{"compound": "tetragonal Sc3CoIn2", "space_group": "P4/mmm", "method": "PBEsol+SOC", "D(E) averaged from about 0.2 eV below to about 0.2 eV above EF [states/eV per atom]": 0.577, "largest local spin magnetic moment μ_spin [Bohr magnetons]": 0.666, "largest single-atom μ_orb (magnitude) [Bohr magnetons]": 0.033}
{"compound": "hexagonal platinum diselenide", "space_group": "P63/mmc", "method": "r²SCAN+rVV10", "mass density [g cm⁻³]": 9.295, "average nearest-neighbor distance [angstrom]": 2.557, "a [angstrom]": 3.600, "c lattice constant [angstrom]": 11.24, "minimum distance from Pt to any other atom [angstrom]": 2.557, "experimental value": "PtSe2 (P-3m1): density 9.53 g/cm³"}
{"compound": "monoclinic Sr2AuSbO6", "space_group": "C2/m", "method": "r²SCAN", "bulk modulus B0 [GPa]": 120}
{"compound": "Ruddlesden-Popper barium orthostannate", "system": "+1.5% shear deformation between [110] and [001]", "method": "HSE", "average nearest-neighbor distance [angstrom]": 2.229, "minimum first-shell distance around Sn [angstrom]": 2.061, "maximum distance from Sn to its first-shell neighbors [angstrom]": 2.077}
{"compound": "BaLaPt", "space_group": "P4/nmm", "method": "SOGGA", "remark": "doubtful", "D(E) averaged from about 0.2 eV below to about 0.2 eV above EF [states/eV per atom]": 0.990}
{"compound": "FeIrNi6", "space_group": "P4/mmm", "method": "r²SCAN", "remark": "doubtful", "cell volume per atom [Å³ per atom]": 11.3}
{"compound": "tetragonal SnGeS4", "space_group": "P-42c", "method": "r²SCAN", "C33 [GPa]": 44.07, "C44 [GPa]": 25.08, "VRH Poisson's ratio": 0.300, "isotropic aggregate VP [km s⁻¹]": 3.642, "aggregate shear-wave velocity VS [km s⁻¹]": 1.946, "θD from the mean sound velocity [K]": 220.1}
{"compound": "monoclinic CaUSi4", "space_group": "C2/c", "method": "GGA-PBEsol", "formation energy from the elements [eV per atom]": -0.31}
{"compound": "tetragonal Ti4RuZn", "space_group": "P4/mmm", "method": "MACE-MPA-0 (machine-learned potential)", "bulk modulus B0 [GPa]": 139}
{"compound": "orthorhombic Pt5Au", "space_group": "Cmmm", "method": "BEEF-vdW", "cell volume per atom [Å³ per atom]": 16.3}
{"compound": "hexagonal La3O", "space_group": "P6322", "system": "with the lattice vectors of Y3O", "method": "PBEsol+U", "D(E) averaged from about 0.2 eV below to about 0.2 eV above EF [states/eV per atom]": 1.123}
{"compound": "tetragonal diiron phosphide", "space_group": "I4/mcm", "method": "PBEsol+DMFT", "largest lasting magnetic moment of any d shell in the paramagnetic regime [Bohr magnetons]": 0.902, "maximum short-time (τ = 0) d-shell moment [Bohr magnetons]": 1.896, "ratio of the quasiparticle effective mass to the band mass": 2.369}
{"compound": "trigonal CsK2I3", "space_group": "P-3m1", "method": "GGA-PBEsol", "cell volume per atom [Å³ per atom]": 47.0}
{"compound": "orthorhombic Ca2TiSe4", "space_group": "Cmmm", "method": "GGA-PBEsol", "remark": "without LO-TO splitting", "maximum zone-center phonon frequency (no LO-TO splitting) [cm⁻¹]": 264}
{"compound": "hexagonal CsY2TlTe4", "space_group": "P-6m2", "system": "biaxially strained by +2.4% in the (0001) plane", "method": "r²SCAN", "calculated electronic band gap [eV]": 1.49}
{"compound": "Cd2Hg2SSe3", "space_group": "P3m1", "method": "GGA-PBEsol", "lowest zone-center optical phonon frequency (negative if imaginary) [cm⁻¹]": 19.38}
{"compound": "monoclinic C10H4N2S2", "space_group": "P21/c", "system": "+3% equibiaxial strain in (010), other strain components zero", "method": "HSE06+D3(BJ)", "average electron effective mass [m₀]": 2.68}
{"compound": "CrIr2Ge", "space_group": "Fm-3m", "method": "r²SCAN", "D(E) averaged from about 0.2 eV below to about 0.2 eV above EF [states/eV per atom]": 0.581, "mean magnitude of the group velocity on the Fermi surface [10⁵ m/s]": 2.619, "spin polarisation of the electronic states near the Fermi level [%]": 98.02, "largest local spin magnetic moment μ_spin [Bohr magnetons]": 2.862}
{"compound": "tetragonal SbTeO", "space_group": "I4/mmm", "method": "TM", "cell volume per atom [Å³ per atom]": 21.6}
{"compound": "C5As4", "space_group": "R3c", "method": "optB88-vdW", "average electron effective mass [m₀]": 2.23}
{"compound": "Ag4In4Se5S3", "space_group": "P1", "system": "+1% biaxial strain in the (001) plane", "method": "r²SCAN", "cell volume per atom [Å³ per atom]": 26.9}
{"compound": "rhombohedral SbScSeTe2", "space_group": "R3m", "method": "r²SCAN+D3(BJ)", "formation energy from the elements [eV per atom]": -0.89}
{"compound": "rhombohedral strontium fluorosilicate", "space_group": "R-3", "method": "optPBE-vdW", "cell volume per atom [Å³ per atom]": 13.8}
{"compound": "rhombohedral NiZrO3", "space_group": "R-3", "system": "with the lattice vectors of NiTiO3", "method": "HSE", "calculated electronic band gap [eV]": 4.22}
{"compound": "tetragonal Ti2Ag", "space_group": "I4/mmm", "system": "uniaxial [001] strain of -2.25%", "method": "r²SCAN", "D(E) averaged from about 0.2 eV below to about 0.2 eV above EF [states/eV per atom]": 0.496, "mean magnitude of the group velocity on the Fermi surface [10⁵ m/s]": 4.081, "E(ε) − E(0) [meV per atom]": 1.193, "uniaxial stress (tension positive) [GPa]": -1.308}
{"compound": "C15 ZrFe2", "method": "r²SCAN", "mass density [g cm⁻³]": 7.561, "average nearest-neighbor distance [angstrom]": 2.651, "a [angstrom]": 7.091, "⟨dNN⟩ (Fe site, 6-fold coordination) [angstrom]": 2.507, "experimental value": "density 7.69 g/cm³, a = 7.073 Å (C15, 298 K)"}
{"compound": "Mn2FePtNi2", "space_group": "P3m1", "method": "SCAN", "total magnetic moment per atom [μ_B/atom]": 2.08}
{"compound": "La2CCl2", "space_group": "P-3m1", "method": "LDA+U", "remark": "doubtful: the gap is so narrow that the bands may be inverted", "hole eff. mass (directional harmonic avg.) [m₀]": 1.745}
{"compound": "rhombohedral silver niobium oxide", "space_group": "R-3", "method": "TASK", "hole eff. mass (directional harmonic avg.) [m₀]": 2.327}
{"compound": "trigonal VPt2S6", "space_group": "P-3m1", "system": "at 4 GPa", "method": "PBEsol+DMFT", "largest lasting magnetic moment of any d shell in the paramagnetic regime [Bohr magnetons]": 1.156, "maximum short-time (τ = 0) d-shell moment [Bohr magnetons]": 2.041, "ratio of the quasiparticle effective mass to the band mass": 1.990}
{"compound": "monoclinic MnSeO5", "space_group": "C2/c", "method": "r²SCAN", "formation energy from the elements [eV per atom]": -1.09}
{"compound": "InSH", "space_group": "Pm", "system": "-2% uniaxial strain along [001]", "method": "r²SCAN+D4", "calculated electronic band gap [eV]": 2.26}